Calculated properties

Compound & Space group & Theory & Remark & Longitudinal sound velocity v_l (polycrystalline) [km s⁻¹] & Aggregate shear-wave velocity V_S [km s⁻¹] & Debye characteristic temperature from elastic data [K] \\
\hline
LiYCu₄ & F-43m, #216 & MACE-MPA-0 (machine-learned potential) & - & 4.290 & 2.231 & 297.6 \\
TaNb2CN2 & Amm2 & PBEsol & - & 7.609 & 4.453 & 664.5 \\
MgTiAuCu & F-43m, #216 & EAM (force field) & - & 4.344 & 1.673 & 218.5 \\
MgZnCdSSe₂ & Cc, #9 & PBEsol & - & 4.305 & 2.067 & 239.1 \\
FrAsN₂ & Fd-3m, #227 & PBEsol & - & 5.067 & 3.023 & 385.3 \\
Hf₂SiGe & Pmn2₁, #31 & HSE06 & - & 4.968 & 2.855 & 363.1 \\
Nb₂V₂Au₃ & P3m1, #156 & PBEsol & not the ground state & 4.349 & 2.027 & 267.2 \\
Hf₃ZrCN₃ & Pm-3m, #221 & PET-OMAD-S (machine-learned potential) & - & 6.190 & 3.640 & 529.5 \\